DFT results

DFT (PBE) predicts that Si3CGe2 (P3m1) has a density of states within about 0.4 eV of the Fermi level of 0.124 states/eV per atom. PBE+D3(BJ) gives the LiAlS2 (11-20) surface (R3m) (3.8 Å slab) an electron affinity of 3.11 eV. LAK gives Ga4PBi2Sb (I-42m) (remark: doubtful: it includes the strain energy of another functional's geometry) a formation energy of -0.15 eV per atom. DFT (r2SCAN) gives YSc4GaN6 (C2) a theoretical band gap of 0.88 eV. hybrid DFT (HSE06) predicts that a nanosheet of Al2TeSe (remark: doubtful) has an electron affinity of 3.42 eV. MS2 gives ZnAl2O4 spinel (remark: doubtful: it includes the strain energy of another functional's geometry) a formation energy of -2.66 eV per atom. Experimentally, it has a formation enthalpy of -2071 kJ/mol (298 K). optB88-vdW predicts that a nanosheet of SnPtSe4 (C2/m) (1-layer) has an ionization potential of 5.78 eV. DFT (PBEsol) gives Ga2AsBr (Pmn2_1) (remark: doubtful) a mean electronic relative permittivity of 10.67 and a long-wavelength refractive index (mean over directions) of 3.266. DFT (r2SCAN) gives the Li4Cl3Br (010) surface (C2/m) (5.5 Å slab) an electron affinity of 1.35 eV. SCAN gives a neutral Ti-site vacancy in Ti2CS (P6_3/mmc) (32-atom cell, chemical potentials of the pure elements) (remark: doubtful: it includes the strain energy of another functional's geometry) a formation energy of 4.62 eV. DFT (PBEsol) gives a neutral Si-on-Co antisite defect in CoNiSi2 (Pmn2_1) ((100) biaxial strain ε = -1.5% (indexed on the ordered crystal's axes), 32 atoms per cell) a density of states within about 0.4 eV of the Fermi level of 0.314 states/eV per atom. revTPSS gives the Si-I (110) surface (H-terminated 7.7 Å slab) an ionization potential of 4.84 eV. r²SCAN+D3(BJ) gives the (010) surface of YIn2GaN4 (Cm) (7.1 Å film) a surface energy of 1.44 J/m². PET-OMat-S+D3(BJ) (machine-learned potential) gives a neutral In-site vacancy in InAs (P3m1) (36-atom supercell, As-rich conditions) a formation energy of 2.70 eV. DFT (PBEsol) gives YScAl3N5 (Cm) a mean electron effective mass of 0.37 electron masses. PBE+D3(BJ) gives a nanosheet of ScBi2SbTe6 (Cm) (2-layer slab) (remark: doubtful) a mean electron effective mass of 0.18 electron masses.